Computed values

Compound & Case & Functional & Remark & Result \\
\hline
slab model of the antipolar orthorhombic Pbca Hf$_{0.5}$Zr$_{0.5}$O$_2$ (001) surface (free-standing, 6 cation layers) & indexed on a 10.0 × 5.2 × 5.1 Å cell, Hf and Zr in alternate planes, bare, 2 La for Hf and 1 O vacancy per 53 Å² cell, dopants in the second cation layer & r2SCAN+rVV10 & not checked against measurements & ⟨ECoN⟩ of La 8.0; average bond length around lanthanum 2.482 angstrom; average q$_{Bader}$(La) 2.16 e; nearest-neighbor La–La distance 4.57 angstrom; shortest La–vacancy distance d(La–V_O) 1.37 angstrom; mean per-bond change in bond vector at large distances from the dopants 0.03 angstrom \\
freestanding HfO$_2$ membrane with (100) faces and 6 cation layers, derived from the polar oIII polymorph (Pca2_1) & polar axis c, 1×2 cell, bare, doped with 1 La for Hf and 1 F for O per 51 Å² cell, dopants in the middle layers & r2SCAN+rVV10 & not checked against measurements & ⟨ECoN⟩ of La 6.8; average bond length around lanthanum 2.378 angstrom; average q$_{Bader}$(La) 2.17 e; mean number of cations bound to F 3; average bond length around fluorine 2.270 angstrom; average q$_{Bader}$(F) -0.79 e \\